YHg2Ga2 [I4/mmm] by DFT-r2SCAN → heat of formation -0.26 eV atom⁻¹
GaAlPSb [Pmc21] by WC → heat of formation -0.27 eV atom⁻¹